DFT results

niobium diselenide (NbSe2), ultrathin sheet, +1% uniaxial strain along the shortest lattice vector by DFT (PBE) → mean nearest-neighbor separation 2.612 Å, out-of-plane distance between the outermost atoms 3.349 Å, minimum first-shell distance around Nb 2.612 Å, longest Nb–X distance (X = first-shell neighbor) 2.621 Å, in-plane transverse strain -0.364 %
polydymite (trinickel tetrasulfide), under biaxial strain of -0.8% in the (001) plane by DFT (PBEsol) → ρ_calc 5.054 g/cc, mean nearest-neighbor separation 2.173 Å, minimum first-shell distance around Ni 2.146 Å, longest Ni–X distance (X = first-shell neighbor) 2.253 Å, strain along the (001) plane normal 0.793 % [experiment: unstrained Ni3S4 (cubic, Fd-3m): density 4.77 g/cm³ (298 K)]
Na6CSe [P-6m2], lattice fixed to that of Na6CTe by DFT-LDA → D(E) averaged from about 0.2 eV below to about 0.2 eV above EF 0.223 states/eV per atom
GeSb2Se4, ultrathin sheet by vdW-DF-cx (remark: doubtful) → IP 4.84 eV
strontium plumbate (SrPbO3) [P3m1] by MACE-MPA-0 (machine-learned potential) → c11 -2.87 GPa, c12 163.8 GPa, c13 45.23 GPa, c33 97.44 GPa, c44 40.95 GPa
GeSc2Se2Te2 [I-4m2], +1.6% biaxial strain in the (001) plane, other dimensions held by hybrid DFT (HSE06) (remark: doubtful: the step to a band edge, which was taken from another method's bands, may not hold here) → calculated band gap 0.80 eV
CsCaH3 [Pm-3m], +2% biaxial strain in the (111) plane, other dimensions held by r2SCAN+D4 → hole conductivity effective mass (directional harmonic mean) 0.988 mₑ, strain-induced change in total energy 2.994 meV per atom, average of the two in-plane principal stresses (tension taken as positive) 1.194 GPa
beta-molybdenum disilicide, (0001)-plane biaxial strain: +3.6%, cell clamped out of plane by DFT (PBEsol) → frequency of the lowest Γ-point optical mode (negative values denote imaginary frequencies) 185.2 cm-1
TaNb7N8 [Fmm2] by DFT (PBE) → D(E) averaged from about 0.4 eV below to about 0.4 eV above EF 0.119 states/eV per atom
Ga2AlPAs2 [Imm2], under biaxial strain of +0.5% in the (001) plane by mBJ → effective mass of electrons 0.13 mₑ
NaVO2 [R-3m], +1.5% biaxial strain in the (001) plane by SevenNet-l3i5+D3(BJ) (machine-learned potential) (remark: not the ground state) → cell volume per atom 10.9 Å³/atom
Si3As3N [P63/m] by PET-OMat-S+D3(BJ) (machine-learned potential) → cell volume per atom 20.2 Å³/atom
Si3Ge8C [Pm] by GFN1-xTB (tight binding) → frequency of the lowest Γ-point optical mode (negative values denote imaginary frequencies) 45.90 cm-1
calcium phosphide (Ca3P2) [P-3m1], +1% [11-20] uniaxial strain by GLLB-SC → effective mass of electrons 0.55 mₑ
Mn6InGaC2 [P4/mmm] by WC (remark: doubtful: it includes the strain energy of another functional's geometry) → formation energy per atom -0.10 eV per atom
Al4GaP4Sb [Cm], under biaxial strain of -3% in the (001) plane by PET-OMAD-S (machine-learned potential) → strain-induced change in total energy 14.05 meV per atom, average of the two in-plane principal stresses (tension taken as positive) -3.562 GPa